{"compound": "Ba3CaNp2O9", "space_group": "C2/m", "method": "r2SCAN", "hole mass (along b) [m_e]": 8.5, "hole mass (along a) [m_e]": 10}